DFT results

When the gas-phase reaction Sr(C5Me5)2 + HF → Sr(C5Me5)F + C5Me5H is calculated with transition-state theory on PBE0-D3(BJ) (remark: not checked against measurements; the saddle lies below the separated products; the reactants first form a complex; the barrier from the reactants' complex may be much higher; at the collision or kT/h limit), the log10 of the rate per molecule in s⁻¹ under 100 Pa of the co-reactant (300 °C) is 6.9.
When the gas-phase reaction Al(Me-amd)3 + H2O → Al(OH)(Me-amd)2 + HMe-amd (Me-amd: N,N'-dimethylacetamidinato) is calculated with transition-state theory on ωB97M(2)//PBE0-D3(BJ) (remark: not checked against measurements; the saddle lies below the separated products; the reactants first form a complex; the barrier from the reactants' complex may be much higher), the log10 of the rate per molecule in s⁻¹ under 100 Pa of the co-reactant (200 °C) is 3.2, the log10 of the rate per molecule in s⁻¹ under 100 Pa of the co-reactant (300 °C) is 2.9 and the log10 of the rate per molecule in s⁻¹ under 100 Pa of the co-reactant (400 °C) is 2.7.
We ran transition-state theory on PBE0-D3(BJ) on the gas-phase reaction TaMe5 + HF → TaMe4F + CH4 (remark: not checked against measurements; the reactants first form a complex; the barrier from the reactants' complex may be much higher) and found that its log10 of the rate per molecule in s⁻¹ under 100 Pa of the co-reactant (200 °C) is 3.0, its log10 of the rate per molecule in s⁻¹ under 100 Pa of the co-reactant (300 °C) is 2.9 and its log10 of the rate per molecule in s⁻¹ under 100 Pa of the co-reactant (400 °C) is 2.8.
When the gas-phase reaction La(OMe)3 + NH3 → La(NH2)(OMe)2 + MeOH is calculated with transition-state theory on ωB97M(2)//ωB97M-V (remark: not checked against measurements; the saddle lies below the separated products; the reactants first form a complex; the barrier from the reactants' complex may be much higher), the log10 of the rate per molecule in s⁻¹ under 100 Pa of the co-reactant (200 °C) is -1.7, the log10 of the rate per molecule in s⁻¹ under 100 Pa of the co-reactant (300 °C) is 0.0 and the log10 of the rate per molecule in s⁻¹ under 100 Pa of the co-reactant (400 °C) is 1.2.
When the gas-phase reaction Rh(iPr-amd)(CO)2 + H2 → RhH(CO)2 + HiPr-amd (iPr-amd: N,N'-diisopropylacetamidinato) is calculated with transition-state theory on ωB97M-V//PBE0-D3(BJ) (remark: not checked against measurements; the saddle lies below the separated products; unsure, as CCSD(T) disagrees; oxidative addition wasn't searched), the log10 of the rate per molecule in s⁻¹ under 100 Pa of the co-reactant (400 °C) is -2.8.